| Compound | Case | Method | Remark | C_Q (e²qQ/h) of ¹⁷O [MHz] |
|---|---|---|---|---|
| amorphous form of InGaZnO4 | O atom (bonded to 2 In and 1 Ga; 3.02 Å from the defect) at an O vacancy holding one H (charge +1; as H on metal; the missing O was bonded to 3 In and 1 Zn; nearest metals Zn at 1.9 Å, In at 2.0 Å, In at 2.4 Å, In at 2.4 Å and Ga at 3.5 Å) | LAK on r²SCAN geometries | such values missed their lab check; a learned potential made the glass | 5.21 |